Simulation summary

| compound | symmetry | case | method | remark | ΔH_f (E_F = E_VBM + E_g/2) [eV] |
|---|---|---|---|---|---|
| CCuLiO3 | P21/c | hydrogen interstitial, at the defect's most favorable μ limit | r²SCAN with HSE06 band edges | - | 1.50 |
| Zn2TeSe | P-4m2 | Te vacancy, in the growth that favours it most | r²SCAN+rVV10 with HSE06 band edges | - | 2.03 |
| Be2K2Na4O5 | P42/mnm | beryllium self-interstitial, at the defect's most favorable μ limit | r²SCAN with HSE06 band edges | further charges may be stable | 2.33 |
| ordered GaAs0.875P0.125 | F-43m | gallium vacancy defect, Wyckoff 16e, fractional coordinates (0.13, 0.13, 0.13), defect formation energy minimized over allowed chemical potentials | r²SCAN with HSE06 band edges | - | 2.33 |
| Mg3O6Te | R-3 | tellurium self-interstitial, at the defect's most favorable μ limit | r²SCAN with HSE06 band edges | further charges may be stable | 6.67 |
| As4CdIn4S | R3m | sulfur-on-arsenic antisite defect, 3a site (0, 0, 0.95), most favorable growth conditions for the defect | r²SCAN+rVV10 with HSE06 band edges | Its formation energy is below zero at every Fermi level, so either the crystal takes up this defect in bulk, or a competing phase that would limit it isn't listed | -0.34 |
| CdPSbSn | Cc | antimony-on-phosphorus antisite defect, at the defect's most favorable μ limit | r²SCAN+rVV10 with HSE06 band edges | - | 0.12 |
| Ag2SiSe3 | P21/c | interstitial Ag, in the growth that favours it most | r²SCAN with HSE06 band edges | - | 0.41 |
| LaY3O6 | C2 | interstitial La, in the growth that favours it most | r²SCAN with HSE06 band edges | - | 0.49 |
| delafossite AgAlO2 | R-3m | interstitial Ag, in equilibrium with the phases into which the crystal would decompose | r²SCAN with HSE06 band edges | - | 4.92 |
| Cd2(SO4)(OH)2 | C2/c | interstitial H, in the growth that favours it most | r²SCAN with HSE06 band edges | - | 0.65 |
| BaYCuTe3 | Cmcm | F on Te's site, site 8f at 0 0.36 0.56, in the growth that favours it most | r²SCAN+rVV10 with HSE06 band edges | - | 1.83 |
| Ca2AgBiS4 | Fmm2 | Tb on Ca's site, in the growth that favours it most | r²SCAN with HSE06 band edges | - | 0.16 |
| ordered Mg0.5Cd0.25Zn0.25Se | I-42m | zinc-on-magnesium antisite defect, at the defect's most favorable μ limit | r²SCAN+rVV10 with HSE06 band edges | - | 0.02 |
| Cu2GeSe4Sr | Ama2 | strontium-on-copper antisite defect, at the defect's most favorable μ limit | r²SCAN with HSE06 band edges | further charges may be stable | 1.68 |
| ordered MgTe0.25Se0.75 | R3m | lithium dopant on a magnesium site, 3a site (0, 0, 0.75), most favorable growth conditions for the defect | r²SCAN+rVV10 with HSE06 band edges | further charges may be stable | 0.24 |
| F7SrTa | P21/m | titanium dopant on a tantalum site, at the defect's most favorable μ limit | r²SCAN with HSE06 band edges | - | -0.04 |
| NaO8PrSe2 | P-1 | fluorine dopant on an oxygen site, 2i, frac. coords. 0.44 0.41 0.18, atomic μ fixed by the host's decomposition phases | r²SCAN with HSE06 band edges | - | 1.64 |
| As2BaO6 | C2/c | chromium dopant on an arsenic site, Wyckoff 4e, fractional coordinates (0, 0.69, 0.25), defect formation energy minimized over allowed chemical potentials | r²SCAN with HSE06 band edges | - | 0.61 |
| CsSmSiS4 | P212121 | Si vacancy, in the growth that favours it most | r²SCAN+rVV10 with HSE06 band edges | - | 1.55 |
| Rb2Pt3S4 | Fmmm | Cl on S's site, in the growth that favours it most | r²SCAN+rVV10 with HSE06 band edges | - | 2.65 |
| Cu2SiTe3 | Cc | tellurium self-interstitial, at the defect's most favorable μ limit | r²SCAN+rVV10 with HSE06 band edges | further charges may be stable | 2.60 |
| IrSbP | P21/c | Se on P's site, in the growth that favours it most | r²SCAN with HSE06 band edges | further charges may be stable | 0.71 |
| Ag2CdSnSe2S2 | Fmm2 | Ce on Cd's site, in the growth that favours it most | r²SCAN+rVV10 with HSE06 band edges | further charges may be stable | 1.47 |